AlB2N3 in Cm, at 5 GPa; r2SCAN+rVV10 (remark: without LO-TO splitting); ω_max(Γ) 1339 cm-1
tetragonal Hg2SnSiAs4 in I-4, -1% biaxial strain in the (001) plane; DFT-r2SCAN (remark: without LO-TO splitting); ω_max(Γ) 365 cm-1
monoclinic PS in C2/c, at 1 GPa; HSE06+D3 (remark: without LO-TO splitting); ω_max(Γ) 493 cm-1
trigonal PtSeTe in P-3m1, -1.5% uniaxial strain along [1-100]; r2SCAN+D3(BJ) (remark: without LO-TO splitting); ω_max(Γ) 211 cm-1
monoclinic Mo3Ni2 in C2/m, on the lattice of Fe3Ni2; DFT-PBEsol (remark: without LO-TO splitting); ω_max(Γ) 403 cm-1
tetragonal Mg3Cu2In in P4/mmm; HSE12 (remark: doubtful: this method may have relaxed the cell to another structure than the given one; without LO-TO splitting); ω_max(Γ) 256 cm-1
cubic TiOs2Pb in Fm-3m; DFT (LDA) (remark: without LO-TO splitting); ω_max(Γ) 193 cm-1
cubic MgYScIn in F-43m; AM05 (remark: without LO-TO splitting); ω_max(Γ) 240 cm-1